| Compound | Symmetry | Case | Method | Remark | Highest-frequency Γ mode without LO–TO splitting [cm⁻¹] |
|---|---|---|---|---|---|
| cubic perovskite CdCl3Cs | - | +4.5% biaxial strain in the (001) plane, other dimensions held | PBEsol | without LO-TO splitting | 221 |
| BiIn | P4/nmm, no. 129 | +1.5% shear strain between [100] and [001] | HSEsol | without LO-TO splitting | 132 |
| Ag2HgLaSi | I4mm, no. 107 | - | PBEsol | without LO-TO splitting | 297 |
| RbBe2F5 | C2 | - | PET-MAD-S 1.6+D3(BJ) (machine-learned potential) | without LO-TO splitting | 968 |
| BaCuGaPd | R3m, no. 160 | - | PET-OMat-S (machine-learned potential) | without LO-TO splitting | 195 |
| chalcopyrite As2SnZn | - | - | PET-OMat-S+D3(BJ) (machine-learned potential) | without LO-TO splitting | 242 |
| HgZr5 | P4/mmm, no. 123 | - | HISS | without LO-TO splitting | 196 |
| Pt3Cu2 | R-3m | at 12 GPa | MEAM (force field) | without LO-TO splitting | 205 |
| BaPRu | P4/nmm, no. 129 | - | PBEsol | without LO-TO splitting | 370 |
| W2Nb2GeSi7 | P4mm | - | MACE-MPA-0 (machine-learned potential) | without LO-TO splitting | 387 |
| Pd2CuSn4 | R-3m | - | MACE-MPA-0 (machine-learned potential) | without LO-TO splitting | 191 |
| B2 MnPd | Pm-3m | +2.4% biaxial strain in the (001) plane, other dimensions held | PBEsol | not the ground state; without LO-TO splitting | 190 |